Simulation summary

With rev-vdW-DF2, we obtain for Ta4NbMo3 (No. 47) an average DOS within approximately ±0.4 eV of the Fermi level of 0.934 states/eV per atom.

With HSEsol, we obtain for the Ti2Nb3N5 (010) surface (No. 12) (4.3-Å-thick slab) (remark: doubtful) an average DOS within approximately ±0.2 eV of the Fermi level of 0.381 states/eV per atom.